DFT results

According to r2SCAN+U, iron tetrafluoride (I4/m) has a site magnetic moment (max.) of 3.21 μ_B, a magnetization of 0.22 T and an energy change from FM to the most stable non-FM ordering of -1.8 meV per magnetic atom.
At the r2SCAN meta-GGA level, Sr2CuFeO6 (P4/mmm) shows a site magnetic moment (max.) of 2.83 μ_B, a magnetization of 0.00 T, a magnitude of the spin polarization at the Fermi level of 0.0 % and an energy change from FM to the most stable non-FM ordering of -10 meV per magnetic atom.
According to r2SCAN+rVV10, Mo2ReO8 (C2/m) has a site magnetic moment (max.) of 0.99 μ_B, a magnetization of 0.00 T and an energy change from FM to the most stable non-FM ordering of -183.9 meV per magnetic atom.
At the r2SCAN+U level, Rb2AgFeCl6 (Fm-3m) shows a site magnetic moment (max.) of 4.01 μ_B, a magnetization of 0.00 T and an energy change from FM to the most stable non-FM ordering of -48 meV per magnetic atom.